First-principles data

Crystal, Symmetry, Case, Method, Result
ScBiSe2Te, -, atomically thin sheet, PBE, theoretical smallest direct gap 0.793 eV
TaSi, Pnma, -, r2SCAN, theoretical band gap 0.0 eV